Calculations on TiHfNbC₃ in P3m1 with DFT-PBEsol yield an average DOS within approximately ±0.4 eV of the Fermi level of 0.258 states/eV per atom.
With DFT (LDA), we obtain for Br at the Te position (next to 3 W) in TaWTe₄ in P-6m2 (under -3% of biaxial strain in the (0001) plane, 25% Br) (remark: doubtful) an average DOS within approximately ±0.4 eV of the Fermi level of 0.873 states/eV per atom.
With DFT-PBE, we obtain for C at the N position (next to 6 W) in TaW₂Mo₂N₅ in P-6m2 (20% C) an average DOS within approximately ±0.4 eV of the Fermi level of 0.437 states/eV per atom.
With DFT (LDA), we obtain for Pd in Fm-3m (remark: doubtful) an average DOS within approximately ±0.4 eV of the Fermi level of 1.650 states/eV per atom.
With DFT (LDA), we obtain for Mg at the Ga position (3-fold site) in GaAlNAs in P3m1 (12.5% Mg) an average DOS within approximately ±0.4 eV of the Fermi level of 0.090 states/eV per atom.
Calculations on a neutral Pt vacancy (site 1 of 3) in PdPtGe in P1 (27-atom cell) with DFT-PBE yield an average DOS within approximately ±0.4 eV of the Fermi level of 0.247 states/eV per atom.
Calculations on Si₅C₃Ge₂ in P3m1 with DFT-PBE yield an average DOS within approximately ±0.4 eV of the Fermi level of 0.223 states/eV per atom.
Calculations on Sr at the Ba position in barium disilicide in P6/mmm (1 in 12) with DFT-PBEsol yield an average DOS within approximately ±0.4 eV of the Fermi level of 0.523 states/eV per atom.
With DFT-PBEsol, we obtain for a neutral Si vacancy (next to 1 Mo, 5 Si and 4 W) in W₂MoSi₆ in Fmmm (27-atom cell) an average DOS within approximately ±0.4 eV of the Fermi level of 0.360 states/eV per atom.
With optB88-vdW, we obtain for rock-salt HfC in Fm-3m an average DOS within approximately ±0.4 eV of the Fermi level of 0.143 states/eV per atom.
With PW91, we obtain for AgPdZn₂ in P2/m an average DOS within approximately ±0.4 eV of the Fermi level of 0.282 states/eV per atom.
Calculations on a neutral Ti vacancy in ZrTiSi₂ in Pmc2₁ (32-atom cell) with DFT-PBEsol yield an average DOS within approximately ±0.4 eV of the Fermi level of 0.441 states/eV per atom.
Calculations on a two-dimensional (2D) nanosheet of titanium diselenide with DFT-PBE yield an average DOS within approximately ±0.4 eV of the Fermi level of 0.287 states/eV per atom.
Calculations on rock-salt TaC in Fm-3m with DFT-PBE (remark: doubtful) yield an average DOS within approximately ±0.4 eV of the Fermi level of 0.302 states/eV per atom.
Calculations on a neutral Nb vacancy in C15 NbCr2 in Fd-3m (24-atom cell) with DFT-r2SCAN (remark: doubtful: the average over energy may be far from the value at the Fermi level itself, and can even change the other way) yield an average DOS within approximately ±0.4 eV of the Fermi level of 0.798 states/eV per atom.
Calculations on a neutral native C interstitial in alpha-tantalum hemicarbide in P-3m1 (under -1.5% of biaxial strain in the (0001) plane, 27-atom cell) with DFT-PBEsol yield an average DOS within approximately ±0.4 eV of the Fermi level of 0.272 states/eV per atom.
Calculations on a neutral native B interstitial in ThRu₂B₂ in Fddd (30-atom cell) with DFT-r2SCAN yield an average DOS within approximately ±0.4 eV of the Fermi level of 0.370 states/eV per atom.
Calculations on CuNiZn2S8 in P-1 with WC yield an average DOS within approximately ±0.4 eV of the Fermi level of 0.402 states/eV per atom.
Calculations on vanadium diselenide in P-3m1 with PBE+D3(BJ) yield an average DOS within approximately ±0.4 eV of the Fermi level of 0.614 states/eV per atom and a maximum spin magnetic moment on a single atom of 0.584 μ_B.
Calculations on HfZrNb2O8 in I-42m with WC (remark: doubtful) yield an average DOS within approximately ±0.4 eV of the Fermi level of 0.509 states/eV per atom.
Calculations on Hf₄Sc₂FeSb₂ in Amm2 with DFT-PBE yield an average DOS within approximately ±0.4 eV of the Fermi level of 0.886 states/eV per atom and an energy of mixing ΔE_mix (reference states: Sc₆FeSb₂ and Hf₆FeSb₂, both in space group P-62m) of 61.62 meV/atom.
Calculations on Ni substituting for Ir in A15 V3Ir in Pm-3n (25% Ni) with DFT (LDA) yield an average DOS within approximately ±0.4 eV of the Fermi level of 0.963 states/eV per atom.
Calculations on Hf₂ZrGa in Pmm2 with DFT-r2SCAN yield an average DOS within approximately ±0.4 eV of the Fermi level of 0.872 states/eV per atom.
With TPSS, we obtain for Ge3C in P3m1 an average DOS within approximately ±0.4 eV of the Fermi level of 0.203 states/eV per atom.
With revPBE, we obtain for LiZn in P4/mmm an average DOS within approximately ±0.4 eV of the Fermi level of 0.305 states/eV per atom.
With RPBE, we obtain for Bi at the Ge position (site 1 of 2) in Ge₂Sn₃ in C2/m (1 in 12) an average DOS within approximately ±0.4 eV of the Fermi level of 0.203 states/eV per atom.
Calculations on a sheet of HfSn2Te3Se3 with DFT-PBEsol yield an average DOS within approximately ±0.4 eV of the Fermi level of 0.282 states/eV per atom and an alloy formation energy referenced to the corresponding HfSn₂Se₆ and HfSn₂Te₆ sheets of -3.631 meV/atom.
Calculations on a neutral Si vacancy (next to 3 Ge and 1 Sn) in SnGeSi in P3m1 (24-atom cell) with DFT-r2SCAN yield an average DOS within approximately ±0.4 eV of the Fermi level of 0.132 states/eV per atom.
Calculations on Sn₂Si₃C₄Ge in Cm with r²SCAN+SOC yield an average DOS within approximately ±0.4 eV of the Fermi level of 0.095 states/eV per atom.
Calculations on Hf₂TaNbV₈ in R3m with PW91 (remark: doubtful) yield an average DOS within approximately ±0.4 eV of the Fermi level of 1.469 states/eV per atom.
Calculations on alpha′-CoFe with DFT-PBEsol (remark: doubtful) yield an average DOS within approximately ±0.4 eV of the Fermi level of 0.672 states/eV per atom and a spin polarisation of the electronic states near the Fermi level of -54.82 %.
Calculations on a neutral O interstitial defect in Na₂AuSn in F-43m (32-atom cell) with WC yield an average DOS within approximately ±0.4 eV of the Fermi level of 0.330 states/eV per atom.